the gas-phase reaction TeH(OH) → Te + H2O by CCSD(T)//PBE0-D3(BJ) (remark: not checked against measurements; spin-orbit coupling is treated only roughly) -> ΔH(298 K) of reaction 27.3 kJ mol⁻¹
the gas-phase reaction GeI4 + NH3 → GeI3(NH2) + HI by PBE0-D3(BJ) (remark: not checked against measurements) -> ΔH(298 K) of reaction 67.5 kJ mol⁻¹, entropy of reaction, ΔS<sub>rxn</sub> (T = 298 K, P = 1 bar) 25 J/(mol K)
gas-phase reaction Al(acac)Cl2 → Al(CH3C(O)CHC(CH2)O)Cl + HCl, acac: acetylacetonate by r²SCAN-D4//PBE0-D3(BJ) (remark: not checked against measurements) -> enthalpy change for the reaction at 298 K 307.2 kJ mol⁻¹
gas-phase reaction ZnMe(NHtBu) → ZnMe(NH2) + Me2C=CH2 by ωB97M-V//PBE0-D3(BJ) (remark: not checked against measurements) -> ΔH(298 K) of reaction 60.4 kJ mol⁻¹, reaction free energy at 298 K and 1 bar 8 kJ mol⁻¹, reaction free energy at 500 K and 1 bar -29 kJ mol⁻¹, reaction free energy at 700 K and 1 bar -65 kJ mol⁻¹
gas-phase protolysis Ir(EtCp)(cod) + N2H4 → Ir(NH2NH)(cod) + EtCpH, EtCpH: 1-ethylcyclopentadiene, cod: 1,5-cyclooctadiene by PBE0-D3(BJ)//ωB97X-D3(BJ) (remark: the same calculation in ωB97M-V missed its lab check on transition metals' reaction enthalpies) -> molar reaction enthalpy Δ<sub>r</sub>H at T = 298 K 148.2 kJ mol⁻¹
gas-phase reaction HfI4 + Si(OH)(CH3)(OSiH3)2 → Hf(OSi(CH3)(OSiH3)2)I3 + HI, second reactant: a molecular model of a silanol beside a methyl; surface modeled: a low-k organosilicate by PW6B95-D3(BJ)//ωB97X-D3(BJ) (remark: not checked against measurements) -> molar reaction enthalpy Δ<sub>r</sub>H at T = 298 K -43.0 kJ mol⁻¹
the gas-phase reaction TeH(nPr) → Te + C3H8 by ωB97M-V//PBE0-D3(BJ) (remark: not checked against measurements; spin-orbit coupling is treated only roughly) -> ΔH(298 K) of reaction 62.8 kJ mol⁻¹, reaction free energy at 298 K and 1 bar 30 kJ mol⁻¹, reaction free energy at 500 K and 1 bar 8 kJ mol⁻¹, reaction free energy at 700 K and 1 bar -13 kJ mol⁻¹
gas-phase reaction Ga(NMe2)3 + H2O → Ga(NMe2)2(OH) + HNMe2 by CCSD(T)//PBE0-D3(BJ) (remark: not checked against measurements) -> ΔH(298 K) of reaction -20.3 kJ mol⁻¹
gas-phase metathesis of NbCl<sub>5</sub> with SiH<sub>3</sub>N(CH<sub>3</sub>)<sub>2</sub> to form Nb(N(CH<sub>3</sub>)<sub>2</sub>)Cl<sub>4</sub> and SiH<sub>3</sub>Cl by PW6B95-D3(BJ)//ωB97X-D3(BJ) (remark: not checked against measurements) -> molar reaction enthalpy Δ<sub>r</sub>H at T = 298 K -45.2 kJ mol⁻¹
the gas-phase ligand exchange CuCl + SiH2I2 → CuI + SiH2ClI by CCSD(T)//ωB97X-D3(BJ) (remark: not checked against measurements) -> molar reaction enthalpy Δ<sub>r</sub>H at T = 298 K -53.8 kJ mol⁻¹
gas-phase reaction AsH2Et → AsH + C2H6 by r²SCAN-D4//PBE0-D3(BJ) (remark: not checked against measurements) -> ΔH(298 K) of reaction 122.1 kJ mol⁻¹
gas-phase reaction Sb(iBu)3 → SbH(iBu)2 + Me2C=CH2 by ωB97M-V//PBE0-D3(BJ) (remark: not checked against measurements) -> ΔH(298 K) of reaction 91.9 kJ mol⁻¹, reaction free energy at 298 K and 1 bar 36 kJ mol⁻¹, reaction free energy at 500 K and 1 bar -4 kJ mol⁻¹, reaction free energy at 700 K and 1 bar -44 kJ mol⁻¹
gas-phase reaction Ta(NtBu)Et3 → Ta(NtBu)HEt2 + C2H4 by ωB97M(2)//PBE0-D3(BJ) (remark: not checked against measurements) -> ΔH(298 K) of reaction 120.8 kJ mol⁻¹
gas-phase reaction WOCl3 → WCl3 + O by ωB97M-V//PBE0-D3(BJ) (remark: not checked against measurements) -> enthalpy change for the reaction at 298 K 653.4 kJ mol⁻¹
gas-phase reaction Mo(PhEt)2 → Mo(cyclo[C(CH2)CHCHCHCHCH])(PhEt) + CH3, PhEt: ethylbenzene by PBE0-D3(BJ) (remark: not checked against measurements) -> enthalpy change for the reaction at 298 K 306.9 kJ mol⁻¹, ΔS<sub>reaction</sub> (T = 298 K, P = 1 bar) 179 J/(mol K)
vapor-phase conversion of Pt(CH<sub>3</sub>)<sub>2</sub>(CO) into PtH(CH<sub>3</sub>)<sub>2</sub>Cl(CO) via HCl oxidative addition by PBE0-D3(BJ)//ωB97X-D3(BJ) (remark: the same calculation in ωB97M-V missed its lab check on transition metals' reaction enthalpies; a species has a lower, rearranged form) -> molar reaction enthalpy Δ<sub>r</sub>H at T = 298 K -42.3 kJ mol⁻¹
the gas-phase reaction AlH3(NEtMe2) + H2O → AlH2(OH)(NEtMe2) + H2 by CCSD(T)//PBE0-D3(BJ) (remark: not checked against measurements) -> ΔH(298 K) of reaction -123.2 kJ mol⁻¹
the gas-phase reaction CH3CH2OH → C2H4 + H2O by r²SCAN+rVV10//PBE0-D3(BJ) (remark: not checked against measurements) -> enthalpy change for the reaction at 298 K 61.4 kJ mol⁻¹
gas-phase reaction GaH2(NCO) → GaH + HNCO by ωB97M(2)//PBE0-D3(BJ) (remark: not checked against measurements) -> ΔH(298 K) of reaction 152.1 kJ mol⁻¹
the gas-phase reaction GeMe3(NEt2) → GeHMe3 + EtN=CHMe by PBE0-D3(BJ) (remark: not checked against measurements) -> ΔH(298 K) of reaction 85.8 kJ mol⁻¹, entropy of reaction, ΔS<sub>rxn</sub> (T = 298 K, P = 1 bar) 175 J/(mol K)
gas-phase reaction GaH2(OiPr) → GaH + iPrOH by ωB97M-V//PBE0-D3(BJ) (remark: not checked against measurements) -> ΔH(298 K) of reaction 122.2 kJ mol⁻¹, reaction free energy at 298 K and 1 bar 79 kJ mol⁻¹, reaction free energy at 500 K and 1 bar 49 kJ mol⁻¹, reaction free energy at 700 K and 1 bar 19 kJ mol⁻¹
gas-phase reaction Al(CH3CH(CH2)CH3)F2 → Al(CH3)F2 + CH3CHCH2 by r²SCAN-D4//PBE0-D3(BJ) (remark: the same calculation in ωB97M-V missed its lab check) -> enthalpy change for the reaction at 298 K 79.7 kJ mol⁻¹
the gas-phase reaction Sn(NEt2)2 → Sn(NHEt)(NEt2) + C2H4 by PBE0-D3(BJ) (remark: not checked against measurements) -> ΔH(298 K) of reaction 73.1 kJ mol⁻¹, entropy of reaction, ΔS<sub>rxn</sub> (T = 298 K, P = 1 bar) 172 J/(mol K)
gas-phase reaction ZnCl(NHiPr) → ZnCl(NH2) + propene by r²SCAN-D4//PBE0-D3(BJ) (remark: not checked against measurements) -> ΔH(298 K) of reaction 67.6 kJ mol⁻¹
the gas-phase protolysis MoOCl4 + H2O2 → MoO(OOH)Cl3 + HCl by PW6B95-D3(BJ)//ωB97X-D3(BJ) (remark: the same calculation in ωB97M-V missed its lab check on transition metals' reaction enthalpies) -> molar reaction enthalpy Δ<sub>r</sub>H at T = 298 K -12.0 kJ mol⁻¹
gas-phase reaction SiHF3 → SiF2 + HF by PBE0-D3(BJ) (remark: not checked against measurements) -> enthalpy change for the reaction at 298 K 286.0 kJ mol⁻¹, ΔS<sub>reaction</sub> (T = 298 K, P = 1 bar) 152 J/(mol K)
gas-phase ligand exchange TiCpCl3 + BH3 → TiHCpCl2 + BH2Cl by PBE0-D3(BJ)//ωB97X-D3(BJ) (remark: not checked against measurements) -> molar reaction enthalpy Δ<sub>r</sub>H at T = 298 K 50.7 kJ mol⁻¹
gas-phase reaction WO2Br2 + NH3 → WO2Br(NH2) + HBr by r²SCAN-D4//PBE0-D3(BJ) (remark: not checked against measurements) -> ΔH(298 K) of reaction 36.7 kJ mol⁻¹
formation of Nb(SiF<sub>2</sub>I)I<sub>4</sub> from NbI<sub>5</sub> and SiF<sub>2</sub> via gas-phase insertion by ωB97M-V//ωB97X-D3(BJ) (remark: this method missed its lab check on transition metals' reaction enthalpies) -> molar reaction enthalpy Δ<sub>r</sub>H at T = 298 K -134.4 kJ mol⁻¹, Gibbs free energy of the products relative to the reactants at 100 °C and 1 bar -67.0 kJ mol⁻¹, Gibbs free energy of the products relative to the reactants at 200 °C and 1 bar -48.5 kJ mol⁻¹, Gibbs free energy of the products relative to the reactants at 300 °C and 1 bar -30.1 kJ mol⁻¹, Gibbs free energy of the products relative to the reactants at 400 °C and 1 bar -11.7 kJ mol⁻¹
the gas-phase reaction SiH3OCH3 → SiH3O + CH3 by CCSD(T)//PBE0-D3(BJ) (remark: not checked against measurements) -> enthalpy change for the reaction at 298 K 389.9 kJ mol⁻¹
gas-phase reaction CoCp(CO) + SiH3OH → CoH(OSiH3)Cp(CO), second reactant: a molecular model of a lone silanol, in its smallest model; surface modeled: silica by CCSD(T)//ωB97X-D3(BJ) (remark: not checked against measurements) -> molar reaction enthalpy Δ<sub>r</sub>H at T = 298 K -26.6 kJ mol⁻¹
gas-phase reaction Ni(tmeda)Cl2 → Ni(CH3N(CH2)CH2CH2N(CH3)CH3)Cl + HCl, tmeda: tetramethylethylenediamine by ωB97M-V//PBE0-D3(BJ) (remark: not checked against measurements; a ground state's spin is unsure) -> enthalpy change for the reaction at 298 K 243.8 kJ mol⁻¹